Computed values

Formula & Space group & Method & Remark & ΔE$_{f}$ [eV/atom] \\
\hline
Sr2BaPBi & P4/mmm & DFT-PBEsol & - & -0.9 \\
Hf2TeSe & P-6m2 & DFT-PBEsol & - & -0.9 \\
Pb$_{2}$Nb$_{2}$O$_{7}$ & #12 & DFT-r2SCAN & - & -2.3 \\
Zr$_{3}$Cu$_{4}$SiGe & #174 & r²SCAN-L & doubtful: it includes the strain energy of another functional's geometry & -0.5 \\
SiSn & #91 & PET-OMAD-S (machine-learned potential) & - & 0.1 \\
W$_{2}$Ni & #140 & PET-OMat-S (machine-learned potential) & - & 0.1 \\
PbCdSSe & Cm & DFT-PBEsol & - & -0.5 \\
BaSrCl$_{4}$ & #123 & DFT (LDA) & - & -3.0 \\
GdCoAl$_{5}$ & #123 & DFT-HSE06 & doubtful: it includes the strain energy of another functional's geometry & -0.4 \\
Cd$_{3}$ZnS$_{2}$Te$_{2}$ & #160 & AM05 & doubtful: it includes the strain energy of another functional's geometry & -0.5 \\
CaPO$_{3}$ & #148 & DFT-r2SCAN & - & -2.2 \\
HfTiCu & #129 & PET-MAD-S 1.6 (machine-learned potential) & - & -0.1 \\
Bi2FeAlO6 & P4/mmm & WC & doubtful: it includes the strain energy of another functional's geometry & -1.5 \\
HfZr$_{7}$C$_{4}$As & #160 & LAK & doubtful: it includes the strain energy of another functional's geometry & -0.8 \\
Ti2Nb3MoC4 & P3m1 & DFT-HSE06 & doubtful: it includes the strain energy of another functional's geometry & -0.4 \\
Pd2InTe & P-6m2 & BLYP & - & -0.4 \\